{"formula": "CH3O adsorbed on Ru(10-15) precovered with 1.8 (Cp) per nm²", "case": "1.69 nm² cell", "xc": "r2SCAN+rVV10//rev-vdW-DF2", "remark": "the same calculation in rev-vdW-DF2 missed its lab check on clean surfaces; the clean surface's cell may differ in width", "ΔE_ads relative to the clean surface (positive = weaker adsorption) [eV]": 0.11}